First-principles data

formula & symmetry & experiment & theory & result \\
\hline
RbTlTe & P31m & - & HSE06 & calculated E$_g$^dir 1.41 eV \\
lithium ferrite & #160 & LiFe5O8 (inverse spinel): density 4.752 g/cm³ & r2SCAN+U & ρ 4.68 g cm⁻³; energy above the convex hull of competing phases 27 meV/atom \\